Simulation summary

- CsLi2TaSi4O12 [C2]: r2SCAN density ρ 4.15 g/cc, E_hull (compound itself excluded from the hull) 2 meV per atom, cohesive energy per atom 6.15 eV atom⁻¹
- WMo2Te6 [Pmn21]: r2SCAN+rVV10 density ρ 8.04 g/cc, E_hull (compound itself excluded from the hull) 9 meV per atom, cohesive energy per atom 4.17 eV atom⁻¹, N(EF) 0.17 per eV per atom
- VO(AsO4) [P4/n]: r2SCAN+rVV10 density ρ 4.27 g/cc, E_hull (compound itself excluded from the hull) -21 meV per atom, cohesive energy per atom 5.08 eV atom⁻¹
- HfGe2 [Pmmn]: r2SCAN density ρ 9.91 g/cc, E_hull (compound itself excluded from the hull) 86 meV per atom, cohesive energy per atom 5.10 eV atom⁻¹, N(EF) 0.34 per eV per atom
- Zr3Te2 [I4/mmm]: r2SCAN+rVV10 density ρ 6.86 g/cc, E_hull (compound itself excluded from the hull) 43 meV per atom, cohesive energy per atom 5.44 eV atom⁻¹, N(EF) 0.37 per eV per atom
- FeGa2S4 [I-4]: r2SCAN density ρ 3.62 g/cc, E_hull (compound itself excluded from the hull) 9 meV per atom, cohesive energy per atom 3.91 eV atom⁻¹
- CoWN2 [P63/mmc]: r2SCAN density ρ 11.65 g/cc, E_hull (compound itself excluded from the hull) 0 meV per atom, cohesive energy per atom 5.92 eV atom⁻¹
- Cs2NiPt3Ge4 [C222]: r2SCAN density ρ 7.91 g/cc, cohesive energy per atom 4.28 eV atom⁻¹, N(EF) 0.376 per eV per atom
- Ba3La2GeS4 [Cm]: r2SCAN density ρ 4.74 g/cc, E_hull (compound itself excluded from the hull) 86 meV per atom, cohesive energy per atom 5.04 eV atom⁻¹
- FeAl4 [C2/c]: r2SCAN density ρ 3.20 g/cc, E_hull (compound itself excluded from the hull) 104 meV per atom, cohesive energy per atom 3.89 eV atom⁻¹, N(EF) 0.33 per eV per atom
- Ba4As2Se [Pbam]: r2SCAN density ρ 4.67 g/cc, E_hull (compound itself excluded from the hull) 126 meV per atom, cohesive energy per atom 3.89 eV atom⁻¹
- CuTi4Te8 [P3m1]: r2SCAN density ρ 6.02 g/cc, E_hull (compound itself excluded from the hull) 42 meV per atom, cohesive energy per atom 3.86 eV atom⁻¹, N(EF) 0.47 per eV per atom
- Fe6CuAlC [F-43m]: r2SCAN density ρ 7.12 g/cc, E_hull (compound itself excluded from the hull) 151 meV per atom, cohesive energy per atom 4.73 eV atom⁻¹, N(EF) 0.56 per eV per atom
- Th7Co4Si9 [P-6]: r2SCAN density ρ 8.61 g/cc, E_hull (compound itself excluded from the hull) 38 meV per atom, cohesive energy per atom 5.84 eV atom⁻¹, N(EF) 0.60 per eV per atom
- K2Ti2O5 [C2/m]: r2SCAN density ρ 3.01 g/cc, E_hull (compound itself excluded from the hull) 0 meV per atom, cohesive energy per atom 5.72 eV atom⁻¹
- Pd2CuAg [R-3m]: r2SCAN density ρ 10.87 g/cc, E_hull (compound itself excluded from the hull) 27 meV per atom, cohesive energy per atom 3.81 eV atom⁻¹, N(EF) 0.47 per eV per atom
- NaFeB2O5 [P-1]: r2SCAN density ρ 3.23 g/cc, E_hull (compound itself excluded from the hull) 72 meV per atom, cohesive energy per atom 5.82 eV atom⁻¹
- Ba2NiNbO6 [P63mc]: r2SCAN+U density ρ 6.49 g/cc, E_hull (compound itself excluded from the hull) 35 meV per atom
- Ba2PbZrO6 [R-3]: r2SCAN density ρ 7.29 g/cc, E_hull (compound itself excluded from the hull) -5 meV per atom, cohesive energy per atom 5.71 eV atom⁻¹
- Zr7Sn16TcO47F [Cm]: PBE0 density ρ 6.46 g/cc, E_hull (compound itself excluded from the hull) 122 meV per atom
- Ta2BeSi2 [P4/mbm]: r2SCAN density ρ 9.93 g/cc, E_hull (compound itself excluded from the hull) 310 meV per atom, cohesive energy per atom 6.02 eV atom⁻¹, N(EF) 0.54 per eV per atom
- In2AlSb3 [Cmc21]: r2SCAN+rVV10 density ρ 5.27 g/cc, E_hull (compound itself excluded from the hull) 7 meV per atom, cohesive energy per atom 3.11 eV atom⁻¹
- Ba3TiO5 [P4/nmm]: r2SCAN density ρ 5.61 g/cc, cohesive energy per atom 5.80 eV atom⁻¹
- CoAlO3 [C2/m]: r2SCAN density ρ 4.79 g/cc, E_hull (compound itself excluded from the hull) 90 meV per atom, cohesive energy per atom 5.59 eV atom⁻¹